Task: estimate the DFT (LDA) result for NbV2CN2 (Amm2, #38) (in the NbMo2CN2 lattice).
Answer: density of states within about 0.2 eV of the Fermi energy 0.645 states/eV per atom

Q: What does HSE03 give for intermetallic Y2PtAl (Amm2, #38)?
A: The volume per atom is 23.5 Å³/atom.